Mg2HF3 (space group Amm2) was studied in r2SCAN, where its field gradient Vzz (H) equals -0.53 ×10²¹ V/m², its field gradient's asymmetry (H) equals 0.69, its quadrupole coupling size (H) equals 0.037 MHz and its highest NQR line (H) equals 0.034 MHz.
AuIr2Ta2 (space group P4/mbm) was studied in r2SCAN, where its field gradient Vzz (Ta) equals 29.6 ×10²¹ V/m², its field gradient's asymmetry (Ta) equals 0.33, its quadrupole coupling size (Ta) equals 2266 MHz and its highest NQR line (Ta) equals 480 MHz.
Zn2Ru2SrC (space group P4/mmm) was studied in r2SCAN, where its field gradient Vzz (C) equals 3.92 ×10²¹ V/m² and its field gradient's asymmetry (C) equals 0.00.
Al4AuAg3La2 (space group P-4m2) was studied in r2SCAN, where its field gradient Vzz (La) equals 4.63 ×10²¹ V/m², its field gradient's asymmetry (La) equals 0.00, its quadrupole coupling size (La) equals 23.1 MHz and its highest NQR line (La) equals 4.94 MHz.
Within r²SCAN+rVV10, Na3AsBr6 (space group P2_1/c) is found to have a field gradient Vzz (As) of 0.80 ×10²¹ V/m², a field gradient's asymmetry (As) of 0.91, a quadrupole coupling size (As) of 6.05 MHz and a highest NQR line (As) of 3.41 MHz.
Within r²SCAN+rVV10, MnCaTe2 (space group P-3m1) is found to have a field gradient Vzz (Ca) of -0.76 ×10²¹ V/m², a field gradient's asymmetry (Ca) of 0.01, a quadrupole coupling size (Ca) of 0.753 MHz, a highest NQR line (Ca) of 0.161 MHz, a field gradient Vzz (Mn) of -0.31 ×10²¹ V/m² and a field gradient's asymmetry (Mn) of 0.09.
Within r2SCAN, PtY6Se2S3 (space group C2/m) is found to have a field gradient Vzz (Se) of 2.51 ×10²¹ V/m² and a field gradient's asymmetry (Se) of 0.26.
Within r2SCAN, ZnCe3S6 (space group Cmc2_1) is found to have a field gradient Vzz (Zn) of -1.71 ×10²¹ V/m², a field gradient's asymmetry (Zn) of 0.02, a quadrupole coupling size (Zn) of 5.06 MHz and a highest NQR line (Zn) of 1.52 MHz.